Compound  Symmetry  System  observed  Functional  Result
As1 F4 K1  #5  -  -  r²SCAN  frequency of the lowest Γ-point optical mode (negative values denote imaginary frequencies) 90.59 cm-1; mean clamped-ion dielectric constant 2.141; long-wavelength index of refraction (isotropic average) 1.463
HfTi4S4Se6  P3m1  -3.6% uniaxial strain along [1-100]  -  r²SCAN+D3(BJ)  frequency of the lowest Γ-point optical mode (negative values denote imaginary frequencies) 15.19 cm-1
InGa3Al2As6  P3m1  -  -  PBEsol  frequency of the lowest Γ-point optical mode (negative values denote imaginary frequencies) 33.47 cm-1; mean κ$_{lat}$ (T = 300 K) 16.77 W m⁻¹ K⁻¹; lattice thermal conductivity perpendicular to the c axis at 300 K 20.14 W m⁻¹ K⁻¹; mean phonon thermal conductivity κ$_{ph}$ at 300 K, excluding phonon-isotope scattering 16.92 W m⁻¹ K⁻¹
Ba-Al-Zn compound BaAl$_2$Zn$_2$  #139  -  -  r²SCAN  frequency of the lowest Γ-point optical mode (negative values denote imaginary frequencies) 106.3 cm-1
CNH$_6$F  #160  -  -  PET-OMAD-S+D3(BJ) (machine-learned potential)  frequency of the lowest Γ-point optical mode (negative values denote imaginary frequencies) 124.2 cm-1
silver aluminum tin telluride (AgAlSnTe$_4$)  #82  -  -  r²SCAN  frequency of the lowest Γ-point optical mode (negative values denote imaginary frequencies) 42.32 cm-1
B1 Ca1 N2 Na1  #119  -  -  PET-MAD-S 1.6 (machine-learned potential)  frequency of the lowest Γ-point optical mode (negative values denote imaginary frequencies) 129.0 cm-1
Ti-Sn compound Ti$_3$Sn  #221  -  -  PET-OMat-S (machine-learned potential)  frequency of the lowest Γ-point optical mode (negative values denote imaginary frequencies) 141.4 cm-1
TaNi6Cd  P4/mmm  -  -  MACE-MPA-0 (machine-learned potential)  frequency of the lowest Γ-point optical mode (negative values denote imaginary frequencies) 102.1 cm-1
Cu2 Mg1 S3 Se1 Si1  #8  -  -  PBEsol  frequency of the lowest Γ-point optical mode (negative values denote imaginary frequencies) 68.89 cm-1; mean clamped-ion dielectric constant 7.321; long-wavelength index of refraction (isotropic average) 2.706
TeP2O6F2  P-3  -  -  SevenNet-l3i5+D3(BJ) (machine-learned potential)  frequency of the lowest Γ-point optical mode (negative values denote imaginary frequencies) -43.04 cm-1
Ni-Au-In compound NiAuIn$_4$  #123  -  -  SevenNet-0 (machine-learned potential)  frequency of the lowest Γ-point optical mode (negative values denote imaginary frequencies) 54.22 cm-1
ordered Mg$_{0.4}$Hg$_{0.4}$Zn$_{0.2}$S  #160  under biaxial strain of -0.75% in the (11$\bar{2}$0) plane  -  MACE-MPA-0 (machine-learned potential)  frequency of the lowest Γ-point optical mode (negative values denote imaginary frequencies) 22.18 cm-1
C3 I1 N1  #11  at the lattice parameters of C$_3$BrN  -  r²SCAN+D3(BJ)  frequency of the lowest Γ-point optical mode (negative values denote imaginary frequencies) 50.46 cm-1
Co-Au-Bi compound CoAuBi$_3$  #11  -  -  r²SCAN  frequency of the lowest Γ-point optical mode (negative values denote imaginary frequencies) 28.23 cm-1
Pb2ZnSSe2  Imm2  -  -  r²SCAN  frequency of the lowest Γ-point optical mode (negative values denote imaginary frequencies) 34.79 cm-1; mean clamped-ion dielectric constant 9.033; long-wavelength index of refraction (isotropic average) 3.005
Sc2Se3  R-3  -  -  PET-OMat-S (machine-learned potential)  frequency of the lowest Γ-point optical mode (negative values denote imaginary frequencies) 92.00 cm-1; mean κ$_{lat}$ (T = 300 K) 3.262 W m⁻¹ K⁻¹; lattice thermal conductivity perpendicular to the c axis at 300 K 3.609 W m⁻¹ K⁻¹; κ$_{ph}$ ∥ c at 300 K 2.568 W m⁻¹ K⁻¹; mean phonon thermal conductivity κ$_{ph}$ at 300 K, excluding phonon-isotope scattering 3.296 W m⁻¹ K⁻¹
Y-Co-Ga compound Y$_3$Co$_2$Ga  #123  under biaxial strain of -2.25% in the (001) plane  -  PBEsol  frequency of the lowest Γ-point optical mode (negative values denote imaginary frequencies) 69.73 cm-1
lead calcium sulfide (PbCaS$_2$)  #166  -  -  PBEsol  frequency of the lowest Γ-point optical mode (negative values denote imaginary frequencies) 75.71 cm-1; mean clamped-ion dielectric constant 7.719; mean κ$_{lat}$ (T = 300 K) 2.630 W m⁻¹ K⁻¹; lattice thermal conductivity perpendicular to the c axis at 300 K 2.722 W m⁻¹ K⁻¹; κ$_{ph}$ ∥ c at 300 K 2.446 W m⁻¹ K⁻¹; mean phonon thermal conductivity κ$_{ph}$ at 300 K, excluding phonon-isotope scattering 2.641 W m⁻¹ K⁻¹
tantalum platinum nitride (Ta$_3$PtN)  #221  -  -  HSE06  frequency of the lowest Γ-point optical mode (negative values denote imaginary frequencies) 78.41 cm-1
BAsO4  F-43m  -  BAsO4 (tetragonal, I-4): refractive index = 1.68 (at 589 nm)  r²SCAN  frequency of the lowest Γ-point optical mode (negative values denote imaginary frequencies) -216.7 cm-1; mean clamped-ion dielectric constant 2.366; long-wavelength index of refraction (isotropic average) 1.538; optical birefringence (extraordinary minus ordinary) 0.000
orthorhombic GeS  Pnma  -  -  rVV10  frequency of the lowest Γ-point optical mode (negative values denote imaginary frequencies) 40.70 cm-1
lead tin mercury selenide (Pb$_2$Sn$_3$HgSe$_6$)  #8  at the lattice parameters of Pb$_2$Sn$_3$HgS$_6$  -  PBEsol  frequency of the lowest Γ-point optical mode (negative values denote imaginary frequencies) 23.17 cm-1
wurtzite MgSe  -  under biaxial strain of +1.5% in the (11$\bar{2}$0) plane  unstrained MgSe (rock salt, Fm-3m): refractive index = 2.44 (at 589 nm); unstrained MgSe (rock-salt, Fm-3m): electronic permittivity = 5.95  PBEsol  frequency of the lowest Γ-point optical mode (negative values denote imaginary frequencies) 53.55 cm-1; mean clamped-ion dielectric constant 4.759; long-wavelength index of refraction (isotropic average) 2.182